Calculated properties

r2SCAN+U run on KNa2CaFe2(PO4)3 [C2/c] finished: bulk modulus = 92 GPa
PBEsol run on N5O2Sc7 [C2/m, no. 12] finished: bulk modulus = 208 GPa
r2SCAN run on CdK2Sn [Cmcm, no. 63] finished: bulk modulus = 15 GPa
r2SCAN+rVV10 run on As4GaLi [F222, no. 22] finished: bulk modulus = 37 GPa
r2SCAN run on AgCdHgO12Sr2V3 [Ibca, no. 73] finished: bulk modulus = 93 GPa
r2SCAN+rVV10 run on HfN2Sn [R-3m, no. 166] finished: bulk modulus = 163 GPa
r2SCAN run on HgHfF6 [R-3] finished: bulk modulus = 11 GPa
r2SCAN run on ScTiTaMoC4 [P-6m2] finished: bulk modulus = 274 GPa
r2SCAN run on Ca3O4Y [R-3m, no. 166] finished: bulk modulus = 127 GPa
r2SCAN run on ClLiMgS4Ta2 [P-6c2, no. 188] finished: bulk modulus = 80 GPa
r2SCAN run on Be3As2 [P-1] finished: bulk modulus = 83 GPa
r2SCAN run on LiMo3N4 [P63/mmc] finished: bulk modulus = 239 GPa
r2SCAN+rVV10 run on HfS2Sn [P63/mmc, no. 194] finished: bulk modulus = 67 GPa
r2SCAN run on Cd2Mg6S7Se [P3m1, no. 156] finished: bulk modulus = 58 GPa
r2SCAN run on Be3MgTe8Zn4 [P-4, no. 81] finished: bulk modulus = 51 GPa
r2SCAN+U run on CrIr2O12V3 [Imma, no. 74] finished: bulk modulus = 105 GPa